Simulation summary

formula  symmetry  theory  result
Ag₃PdF₇  Cm, #8  r²SCAN  C46 -5.3 GPa
FeCuAl₂  Fm-3m, #225  r²SCAN  C11 203 GPa; C12 106 GPa; C44 121 GPa
Ba4SeS3  P2/m  r2SCAN+rVV10  C11 64.7 GPa; C12 32.8 GPa; C13 24.1 GPa; C22 65.0 GPa; C23 24.1 GPa; C33 101 GPa
BaAu6Sb2  P4/mmm  r²SCAN  C11 103 GPa; C12 28.0 GPa; C13 64.5 GPa; C33 90.5 GPa; C44 2.8 GPa; C66 4.8 GPa
Sr₄Zr₃O₁₀  I4/mmm, #139  r²SCAN  C11 303 GPa; C12 64.8 GPa; C13 77.0 GPa; C33 277 GPa; C44 68.7 GPa; C66 70.8 GPa
Ti₄W₂Al₃C₃  C2/c, #15  r²SCAN  C46 0.0 GPa
Zr₂TiNi₄As₄  Pm, #6  r²SCAN  C44 78.2 GPa; C55 59.6 GPa; C66 73.4 GPa; C15 -1.4 GPa; C25 -6.1 GPa; C35 -11.8 GPa
hafnium(IV) telluride  P6₃mc, #186  r2SCAN+rVV10  C11 82.7 GPa; C12 17.1 GPa; C13 8.8 GPa; C33 34.3 GPa; C44 7.9 GPa
RhPtGe₂  Pmn2₁, #31  r²SCAN  C44 96.9 GPa; C55 83.9 GPa; C66 85.4 GPa
Pb₂UTeO₈  P2₁/c, #14  r²SCAN  C11 129 GPa; C12 32.7 GPa; C13 36.2 GPa; C22 189 GPa; C23 33.1 GPa; C33 201 GPa
HfAu9  C2/m  r²SCAN  C44 33.6 GPa; C55 23.7 GPa; C66 49.7 GPa; C15 -1.8 GPa; C25 0.4 GPa; C35 12.6 GPa
Sr₃PdP₄  Immm, #71  r²SCAN  C44 40.1 GPa; C55 27.1 GPa; C66 18.4 GPa
MgV₄O₁₀  P-1, #2  r2SCAN+U  C11 120 GPa; C12 35.2 GPa; C13 47.1 GPa; C22 164 GPa; C23 19.8 GPa; C33 194 GPa
GdNiGe₃  Cmmm, #65  r²SCAN  C11 196 GPa; C12 63.1 GPa; C13 46.9 GPa; C22 258 GPa; C23 52.4 GPa; C33 181 GPa
Ba4Nb4O11  Cmmm  r²SCAN  C44 71.9 GPa; C55 87.5 GPa; C66 75.7 GPa
Zr₈CO₃  C2/m, #12  r²SCAN  C11 300 GPa; C12 95.9 GPa; C13 97.9 GPa; C22 305 GPa; C23 73.4 GPa; C33 311 GPa
CaCoRu₂B₂  Cmmm, #65  r²SCAN  C44 81.6 GPa; C55 127 GPa; C66 57.7 GPa
Lu₃Y₁₃O₂₄  C2, #5  r²SCAN  C44 77.0 GPa; C55 56.6 GPa; C66 75.3 GPa; C15 0.2 GPa; C25 0.0 GPa; C35 0.3 GPa
AgB₄O₆F  C2, #5  r²SCAN  C46 1.6 GPa
LaYMg₂Ag₄  R-3m, #166  r²SCAN  C11 94.5 GPa; C12 53.0 GPa; C13 54.1 GPa; C33 56.4 GPa; C44 19.0 GPa; C14 -2.0 GPa
ZnFeSnO₄  Imma, #74  r2SCAN+U  C44 77.0 GPa; C55 64.9 GPa; C66 3.3 GPa
SrCuSF  P4/nmm, #129  r²SCAN  C11 142 GPa; C12 34.2 GPa; C13 53.7 GPa; C33 104 GPa; C44 42.4 GPa; C66 25.6 GPa
BaGa₃Al₄  P4/mmm, #123  r²SCAN  C11 109 GPa; C12 31.6 GPa; C13 36.3 GPa; C33 128 GPa; C44 59.8 GPa; C66 43.0 GPa
Sc2CoAuC  P4/mmm  r²SCAN  C11 253 GPa; C12 48.7 GPa; C13 69.9 GPa; C33 348 GPa; C44 56.5 GPa; C66 50.1 GPa
Y₅P₄S  I4/m, #87  r²SCAN  C11 201 GPa; C12 44.5 GPa; C13 30.6 GPa; C33 220 GPa; C44 52.1 GPa; C66 66.2 GPa
La₂MoO₆  I4₁/acd, #142  r²SCAN  C11 168 GPa; C12 54.9 GPa; C13 77.0 GPa; C33 192 GPa; C44 48.7 GPa; C66 39.0 GPa
Sr2InReO6  P21/c  r²SCAN  C46 -1.0 GPa
orthorhombic trizirconium tetranitride  -  r²SCAN  C11 235 GPa; C12 141 GPa; C13 133 GPa; C22 426 GPa; C23 127 GPa; C33 467 GPa
OsSi2  Cmce  r²SCAN  C11 339 GPa; C12 148 GPa; C13 124 GPa; C22 434 GPa; C23 137 GPa; C33 411 GPa
Cu3Nb(PO4)4  Pm  r²SCAN  C44 43.1 GPa; C55 40.1 GPa; C66 20.9 GPa; C15 1.3 GPa; C25 3.6 GPa; C35 9.4 GPa
NiAgZn₂  P4/mmm, #123  r²SCAN  C11 190 GPa; C12 81.7 GPa; C13 120 GPa; C33 134 GPa; C44 68.0 GPa; C66 48.3 GPa
cesium hexachlorotungstate(V)  C2/c, #15  r2SCAN+U+rVV10  C44 7.6 GPa; C55 9.1 GPa; C66 7.8 GPa; C15 -2.3 GPa; C25 3.0 GPa; C35 0.1 GPa